Simulation summary

[PBEsol ΔSCF on r2SCAN+rVV10 geometries] adsorbate-free Rh(111), surface Rh atom (bonded to 9 Rh, and to F of the adsorbate; level with the adsorbate-free surface's top heavy atom; one of 6 alike) beside reacted F2 (split into 2 × F (on Rh)), adsorbed at an areal density of 1.01/nm² (remark: its lab check passed, but had no case like this; other products may be lower): rhodium 3d5/2 electron binding energy below the Fermi level after calibration against a single experimental peak = 306.84 eV, ΔBE(Rh 3d5/2) vs. the substrate peak = -0.37 eV